Calculated properties

Q: What does HSE give for Ga_As near the interface of pseudomorphic In0.5Ga0.5As on InP(001) (6.7 Å into the In0.5Ga0.5As from interface 1, at a site bonded to 2 Ga + 2 In) (remark: one site in one model; one charge is only metastable; this method missed its lab check)?
A: The trap energy ET − Ev in In0.5Ga0.5As band-edge reference, vertical transition -1 → -2 is 0.99 eV, the reorganization energy in the final charge state, q = -1 → -2 is 0.23 eV, the trap energy ET − Ev in In0.5Ga0.5As band-edge reference, vertical transition -2 → -1 is 0.54 eV, the reorganization energy in the final charge state, q = -2 → -1 is 0.22 eV and the total mass-weighted displacement, -1/-2 is 4.1 amu^½ Å.

Task: estimate the HSE result for an As vacancy near the interface of pseudomorphic In0.5Al0.5As on In0.5Ga0.5As(001) (9.5 Å into the In0.5Ga0.5As from interface 2, at a site bonded to 2 Ga + 2 In) (remark: one site in one model; one charge is only metastable; the defect moves or rebonds away from this site; not converged with the cell's size; this method missed its lab check).
Answer: trap energy ET − Ev in In0.5Ga0.5As band-edge reference, vertical transition -2 → -3 1.22 eV, reorganization energy in the final charge state, q = -2 → -3 0.24 eV, trap energy ET − Ev in In0.5Ga0.5As band-edge reference, vertical transition -3 → -2 0.76 eV, reorganization energy in the final charge state, q = -3 → -2 0.22 eV and total mass-weighted displacement, -2/-3 5.5 amu^½ Å